| Formula | System | Theory | Remark | Result |
|---|---|---|---|---|
| amorphous HfO2 with 6.7 OH per nm² | reaction [C7H7N]H* + Hf(NMe2)4 → [C7H7N]Hf(NMe2)3* + HNMe2 (Hf(NMe2)4 = tetrakis(dimethylamido)hafnium) at a full inhibitor layer of p-toluidine (bound by toluidine + OH* → C7H8N* + H2O; 4.2 per nm²), less one molecule per cell,, 1.19 nm² cell, gas at 10 Pa | transition-state theory on optB88-vdW//r2SCAN+rVV10 | not checked against measurements; an unconfirmed saddle; one patch of a glass that a learned potential made; other bonds change too; with estimated vibrations | log10 of the site-normalised net rate (s⁻¹) at 150 °C, parallel reactions not considered -17.0; log10 of the site-normalised net rate (s⁻¹) at 250 °C, parallel reactions not considered -14.9; log10 of the site-normalised net rate (s⁻¹) at 350 °C, parallel reactions not considered -13.5 |
| clean TiN(100) | Mo(CO)6 adsorbed on a full inhibitor layer of trimethoxy(phenyl)silane (bound by SiPh(OMe)3 → SiC8H11O2* + CH3O*; 1.1 per nm²), 1.78 nm² cell | transition-state theory on optB88-vdW//r2SCAN+rVV10 | not checked against measurements; with estimated vibrations | activation energy for molecular desorption from the Arrhenius equation at 250 °C 1.15 eV; log10 of the first-order rate constant for molecular desorption in s⁻¹ at 150 °C 5.1; log10 of the first-order rate constant for molecular desorption in s⁻¹ at 250 °C 7.8; log10 of the first-order rate constant for molecular desorption in s⁻¹ at 350 °C 9.5 |
| bare W(110) | reaction C4H9S* → C4H9* + S* at a full inhibitor layer of butanethiol (bound by BuSH → C4H9S* + ½ H2; 6.1 per nm²), 1.48 nm² cell | transition-state theory on optB88-vdW//r2SCAN+rVV10 | r2SCAN+rVV10 missed its lab check on layers' densities and losses; the loss may only thin the layer; the product can fall back, so it assumes a further step that takes 1 s; the products may lie far above their lowest places; with estimated vibrations | log10 of the site-normalised net rate (s⁻¹) at 150 °C, parallel reactions not considered 3.3; log10 of the site-normalised net rate (s⁻¹) at 250 °C, parallel reactions not considered 2.6; log10 of the site-normalised net rate (s⁻¹) at 350 °C, parallel reactions not considered 2.1; log10 of the site-normalised net rate (s⁻¹) at 450 °C, parallel reactions not considered 1.7 |
| a-SiO2 (4.1 OH/nm²) | reaction AlHMe2 → AlC2H6* + H* (AlHMe2 = hydridodimethylaluminium) at a full inhibitor layer of (dimethylamino)trimethylsilane (bound by SiMe3(NMe2) + H* → SiC3H9* + C2H7N; 2.8 per nm²), less one molecule per cell,, 1.45 nm² cell | HSE06-D3(BJ)//r2SCAN+rVV10 | not checked against measurements; one patch of a glass that a learned potential made; the slab has a lower form | ETS − E(separated reactants) -0.20 eV; transition-state energy relative to the adsorbed state 0.78 eV; shift of the transition-state energy by the inhibitor, inhibited less uninhibited surface, each at its best site 0.00 eV; ΔE_rxn (separated reactants → adsorbed products) -1.39 eV |
| bare Ru(0001) surface | tricarbonyl(trimethylenemethane)ruthenium adsorbed on a full inhibitor layer of (tert-butyl)(dimethylamino)dimethylsilane (bound by SiMe2(tBu)(NMe2) → SiC8H20N* + ½ H2; 1.9 per nm²), less one molecule per cell,, 1.57 nm² cell | transition-state theory on r2SCAN+rVV10 | not checked against measurements; with estimated vibrations | activation energy for molecular desorption from the Arrhenius equation at 250 °C 3.35 eV; log10 of the attempt frequency for molecular desorption in s⁻¹ at 250 °C 18.2; log10 of the first-order rate constant for molecular desorption in s⁻¹ at 150 °C -21.8; log10 of the first-order rate constant for molecular desorption in s⁻¹ at 250 °C -14.1; log10 of the first-order rate constant for molecular desorption in s⁻¹ at 350 °C -8.9 |